DFT results

At the DFT-HSE06 level, Al on Si's site near the interface of SiO2 on the polar faces of 4H-SiC (1.4 Å into the 4H-SiC from interface 2, the C face, (000-1), of 4H-SiC against SiO2, at a site bonded to 4 C) (remark: one site in one model; includes a wider rearrangement of the stack; this method missed its lab check) shows a defect effective U parameter centered on charge state 0 of 1.78 eV.